{"compound": "beta-silicon carbide", "system": "Mn(Si), 3C polytype, charge -1, spin 2, about Cs symmetry, nucleus: Mn with 4 C at 2.01 to 2.02 Å, part of the defect and with the most spin", "method": "r2SCAN on HSE06 geometries", "atomic spin population (Voronoi partitioning) [electrons]": 3.528}
{"compound": "monoclinic hafnium oxide", "space_group": "#14", "system": "W(Hf)-H(i) complex, charge +1, spin 1, about C1 symmetry, nucleus: Hf with 7 O at 2.03 to 2.27 Å, 3.45 Å from the atom with the most spin", "method": "DD-PBE0 on HSE06 geometries", "atomic spin population (Voronoi partitioning) [electrons]": 0.003}
{"compound": "rutile titanium dioxide", "system": "Al(Ti)-F(O) complex, charge +1, spin 1/2, about C1 symmetry, nucleus: F with 1 Al at 1.92 Å and 2 Ti at 2.16 to 2.21 Å, part of the defect, 2.78 Å from the atom with the most spin", "method": "HSE06 hybrid DFT", "atomic spin population (Voronoi partitioning) [electrons]": -0.001, "PAW-sphere p spin population of the atom [electrons]": -0.001}
{"compound": "HfZrO4 (HZO)", "space_group": "#7", "system": "W(Hf)-v(Zr) complex, polar orthorhombic phase, Hf and Zr in alternate (001) planes, charge -1, spin 1/2, about C1 symmetry, nucleus: Zr with 7 O at 2.04 to 2.31 Å, 3.22 Å from the atom with the most spin", "method": "HSE06 hybrid DFT", "remark": "this charge is never the stable one", "atomic spin population (Voronoi partitioning) [electrons]": -0.003, "d contribution to the site's PAW-sphere spin magnetisation [electrons]": -0.002}
{"compound": "diamond cubic silicon", "space_group": "#227", "system": "S(Si)-Te(Si) complex, charge +1, spin 1/2, about Cs symmetry, nucleus: Si with 4 Si at 2.35 to 2.37 Å, 3.75 Å from the atom with the most spin, mean of 2 alike", "method": "PBEsol on HSE06 geometries", "remark": "probably depends on the cell's size; sensitive to the k-mesh", "atomic spin population (Voronoi partitioning) [electrons]": 0.012}
{"compound": "beta-silicon nitride", "system": "Hf(Si)-v(N) complex, charge 0, spin 1/2, on the N site with 3 Si at a mean 1.73 Å, about Cs symmetry, nucleus: Si with 3 N at 1.72 to 1.79 Å, 2.66 Å from the atom with the most spin", "method": "PBEsol on HSE06 geometries", "atomic spin population (Voronoi partitioning) [electrons]": 0.187}
{"compound": "HfSiO4 (hafnium silicate)", "space_group": "#141", "system": "Fe(Hf), charge 0, spin 3, about C1 symmetry, nucleus: Hf with 8 O at 2.07 to 2.29 Å, 3.83 Å from the atom with the most spin", "method": "HSE06 hybrid DFT", "remark": "the ground state is unsure", "atomic spin population (Voronoi partitioning) [electrons]": -0.011, "PAW-sphere p spin population of the atom [electrons]": -0.001, "d contribution to the site's PAW-sphere spin magnetisation [electrons]": -0.011}
{"compound": "rutile tin dioxide", "space_group": "#136", "system": "Zn(Sn), charge +2, spin 2, about C2v symmetry, nucleus: Sn with 6 O at 2.04 to 2.07 Å, 4.71 Å from the atom with the most spin, mean of 2 alike", "method": "HSE06 hybrid DFT", "remark": "a lower, rearranged state exists", "atomic spin population (Voronoi partitioning) [electrons]": -0.001, "PAW-sphere s spin population of the atom [electrons]": -0.001, "PAW-sphere p spin population of the atom [electrons]": -0.001}
{"compound": "zincblende SiGe", "system": "vanadium in an interstitial position, an ordered alloy, charge +1, spin 2, about Td symmetry, nucleus: Ge with 4 Si at 2.38 to 2.40 Å, 4.89 Å from the atom with the most spin, mean of 4 alike", "method": "r2SCAN on HSE06 geometries", "remark": "the ground state is unsure; a mean over unlike nuclei or directions", "atomic spin population (Voronoi partitioning) [electrons]": 0.012}
{"compound": "diamond-cubic Ge", "space_group": "Fd-3m", "system": "Sb on Ge's site next to a vacancy of Ge, at the measured lattice, charge -1, spin 1, about C3v symmetry, nucleus: Ge with 4 Ge at 2.45 to 2.48 Å, 4.26 Å from the atom with the most spin, mean of 6 alike", "method": "HSE06 hybrid DFT", "remark": "the ground state is unsure; probably depends on the cell's size", "atomic spin population (Voronoi partitioning) [electrons]": 0.036, "PAW-sphere s spin population of the atom [electrons]": 0.002, "PAW-sphere p spin population of the atom [electrons]": 0.021, "d contribution to the site's PAW-sphere spin magnetisation [electrons]": 0.001}
{"compound": "baddeleyite (zirconia)", "system": "C(O)-Nb(Zr) complex, charge -2, spin 1/2, on the O site with 4 Zr at a mean 2.21 Å, about C1 symmetry, nucleus: Zr with 7 O at 2.06 to 2.27 Å, 3.46 Å from the atom with the most spin", "method": "PBEsol on HSE06 geometries", "atomic spin population (Voronoi partitioning) [electrons]": 0.015}
{"compound": "sapphire (alumina)", "system": "F(O)-Ge(Al) complex, charge +1, spin 1/2, about C1 symmetry, nucleus: O with 1 Ge at 1.88 Å and 3 Al at 1.89 to 2.05 Å, 1.88 Å from the atom with the most spin", "method": "r2SCAN on HSE06 geometries", "remark": "this charge is never the stable one", "atomic spin population (Voronoi partitioning) [electrons]": 0.014}
{"compound": "hexagonal La2O3", "space_group": "P-3m1", "system": "Fe on La's site, charge +2, spin 7/2, about Cs symmetry, nucleus: La with 8 O at 2.35 to 2.85 Å, 4.2 Å from the atom with the most spin", "method": "DD-PBE0 on HSE06 geometries", "atomic spin population (Voronoi partitioning) [electrons]": -0.010}
{"compound": "zinc-blende GaP", "space_group": "F-43m", "system": "Cd on Ga's site next to Zn on Ga's site, charge -1, spin 1/2, about Cs symmetry, nucleus: P with 4 Ga at 2.36 to 2.37 Å, 7.55 Å from the atom with the most spin", "method": "DD-PBE0 on HSE06 geometries", "atomic spin population (Voronoi partitioning) [electrons]": 0.027}